At the PBE level, Pb₃C₂Ge [Cmc2₁, #36] shows a D(E) averaged from about 0.4 eV below to about 0.4 eV above EF of 0.361 states/eV per atom.
At the RPBE level, Fe5Si3 [P63/mcm] (+2% biaxial strain in the (0001) plane, other dimensions held) shows a D(E) averaged from about 0.4 eV below to about 0.4 eV above EF of 0.848 states/eV per atom, a spin polarization P close to the Fermi level of -57.69 % and a largest on-site spin moment of 1.977 Bohr magnetons. As measured, unstrained Fe5Si3 (Mn5Si3 type, P63/mcm) has an ordered moment of 1.05 μB (for Fe, one of two inequivalent Fe sites).
At the PBE+D3(BJ) level, AgCuAs2Se2 [Pmn21] shows a D(E) averaged from about 0.4 eV below to about 0.4 eV above EF of 0.155 states/eV per atom.
At the PBE level, ZrSi₅C₅Sn [Cm, #8] shows a D(E) averaged from about 0.4 eV below to about 0.4 eV above EF of 0.226 states/eV per atom.
According to PBEsol, Nb₃HfO₈ [Cmmm, #65] has a D(E) averaged from about 0.4 eV below to about 0.4 eV above EF of 0.552 states/eV per atom.
According to PBE, HfZr₅N₆ [C2/m, #12] (+0.5% uniaxial strain along [001]) has a D(E) averaged from about 0.4 eV below to about 0.4 eV above EF of 0.323 states/eV per atom, an energy difference ΔE with respect to the unstrained lattice of 0.304 meV/atom and a σ (uniaxial, tension positive) of 1.888 GPa.
At the PBEsol level, GeSiCSn [P3m1, #156] (at 16 GPa) shows a D(E) averaged from about 0.4 eV below to about 0.4 eV above EF of 0.239 states/eV per atom.
At the PBE level, W₃N₈ [Cmmm, #65] (on the lattice of W3O8) shows a D(E) averaged from about 0.4 eV below to about 0.4 eV above EF of 0.720 states/eV per atom.
At the LDA level, Hf₂ZrNbO₈ [Pmm2, #25] (remark: doubtful) shows a D(E) averaged from about 0.4 eV below to about 0.4 eV above EF of 0.255 states/eV per atom.
According to PBE, Ti4W3IrSi8 [Pm] (+3% uniaxial strain along [010], other dimensions held) has a D(E) averaged from about 0.4 eV below to about 0.4 eV above EF of 0.612 states/eV per atom.
According to rev-vdW-DF2, Al₃B₃N₅As [P3m1, #156] (remark: doubtful: the cells may differ in a second way, such as a distortion that only some of them made, so their differences needn't come from the stated change) has a D(E) averaged from about 0.4 eV below to about 0.4 eV above EF of 0.097 states/eV per atom.
According to LDA, TaW₂ReSe₈ [Pmm2, #25] (+1.6% uniaxial strain along [001]) has a D(E) averaged from about 0.4 eV below to about 0.4 eV above EF of 0.386 states/eV per atom and a largest on-site spin moment of 0.001 Bohr magnetons.
At the LDA level, Ir8GeSi7 [Cm] shows a D(E) averaged from about 0.4 eV below to about 0.4 eV above EF of 0.449 states/eV per atom.
According to PBE, MoSn₃S₈ [R3̄m, #166] (+1.2% biaxial strain in the (0001) plane) has a D(E) averaged from about 0.4 eV below to about 0.4 eV above EF of 0.484 states/eV per atom, an energy difference ΔE with respect to the unstrained lattice of 1.340 meV/atom and a half-trace of the in-plane stress tensor (compression negative) of 0.815 GPa.
At the RPBE level, Re₂MoO₉ [P4/mmm, #123] (-3% uniaxial strain along [110]) shows a D(E) averaged from about 0.4 eV below to about 0.4 eV above EF of 0.174 states/eV per atom.
At the PBEsol level, Sr3Pt2S7 [C2/m] (at 1 GPa) (remark: doubtful) shows a D(E) averaged from about 0.4 eV below to about 0.4 eV above EF of 0.476 states/eV per atom.
According to LDA, FeCuIr₄Se₈ [F4̄3m, #216] (+1% uniaxial strain along [001]) (remark: not the ground state) has a D(E) averaged from about 0.4 eV below to about 0.4 eV above EF of 0.533 states/eV per atom, a spin polarization P close to the Fermi level of -17.54 % and a largest on-site spin moment of 2.910 Bohr magnetons.
At the PBE level, Al4HfTiC5 [R3m] shows a D(E) averaged from about 0.4 eV below to about 0.4 eV above EF of 0.168 states/eV per atom.
According to PBEsol, Pd₇Se₂ [P2₁/c, #14] (-2.4% biaxial strain in the (010) plane) has a D(E) averaged from about 0.4 eV below to about 0.4 eV above EF of 0.565 states/eV per atom, an energy difference ΔE with respect to the unstrained lattice of 8.880 meV/atom and a half-trace of the in-plane stress tensor (compression negative) of -3.924 GPa.
According to r2SCAN, Si2CGe [Pm] (-0.75% biaxial strain in the (001) plane) has a D(E) averaged from about 0.4 eV below to about 0.4 eV above EF of 0.110 states/eV per atom.
According to PBEsol, NbTi₃O₈ [P2/m, #10] (+1% biaxial strain in the (010) plane) (remark: doubtful) has a D(E) averaged from about 0.4 eV below to about 0.4 eV above EF of 0.311 states/eV per atom.
At the PBE level, Ta₄NbWCN₅ [Pm, #6] (+0.75% uniaxial strain along [010]) shows a D(E) averaged from about 0.4 eV below to about 0.4 eV above EF of 0.149 states/eV per atom, an energy difference ΔE with respect to the unstrained lattice of 1.154 meV/atom and a σ (uniaxial, tension positive) of 4.408 GPa.
According to PBE, Li₂WO₃ [C2/c, #15] (on the lattice of Li2CrO3) has a D(E) averaged from about 0.4 eV below to about 0.4 eV above EF of 0.242 states/eV per atom.
At the PBE level, VS [Cmcm] shows a D(E) averaged from about 0.4 eV below to about 0.4 eV above EF of 0.736 states/eV per atom.
According to rev-vdW-DF2, VMo₃Te₂S₆ [Pm, #6] (+1.6% uniaxial strain along [100]) has a D(E) averaged from about 0.4 eV below to about 0.4 eV above EF of 0.409 states/eV per atom.
At the r2SCAN level, Ti₂NbCN₂ [Amm2, #38] (+0.5% biaxial strain in the (100) plane) shows a D(E) averaged from about 0.4 eV below to about 0.4 eV above EF of 0.372 states/eV per atom, an energy difference ΔE with respect to the unstrained lattice of 0.964 meV/atom and a half-trace of the in-plane stress tensor (compression negative) of 3.441 GPa.
At the PBEsol level, Ni₁₅Al₄Ge [P4/mmm, #123] (+1.5% shear strain between [110] and [001]) (remark: doubtful) shows a D(E) averaged from about 0.4 eV below to about 0.4 eV above EF of 0.858 states/eV per atom.
At the PBE level, ordered Ga₂.₅Al₀.₅N₂P [P3m1, #156] (-4.5% biaxial strain in the (0001) plane, other dimensions held) shows a D(E) averaged from about 0.4 eV below to about 0.4 eV above EF of 0.098 states/eV per atom, an energy difference ΔE with respect to the unstrained lattice of 57.39 meV/atom and a half-trace of the in-plane stress tensor (compression negative) of -15.25 GPa.
According to TPSS, VO₂ [I4/mmm, #139] (spins ferromagnetic) has a D(E) averaged from about 0.4 eV below to about 0.4 eV above EF of 0.361 states/eV per atom, a spin polarization P close to the Fermi level of 76.48 % and a largest on-site spin moment of 0.987 Bohr magnetons.
At the PBEsol level, Ru₂CoIrSi₈ [R3m, #160] (at 3 GPa) shows a D(E) averaged from about 0.4 eV below to about 0.4 eV above EF of 0.403 states/eV per atom.
At the PBEsol level, ordered Hf₀.₅Zr₀.₅N [P6̄m2, #187] (-2% uniaxial strain along [0001]) shows a D(E) averaged from about 0.4 eV below to about 0.4 eV above EF of 0.234 states/eV per atom, an energy difference ΔE with respect to the unstrained lattice of 7.613 meV/atom and a σ (uniaxial, tension positive) of -10.66 GPa.
At the PBEsol level, ReWMo₂O₁₂ [I4mm, #107] (+1.2% uniaxial strain along [001]) (remark: doubtful) shows a D(E) averaged from about 0.4 eV below to about 0.4 eV above EF of 0.141 states/eV per atom and an energy difference ΔE with respect to the unstrained lattice of 0.977 meV/atom.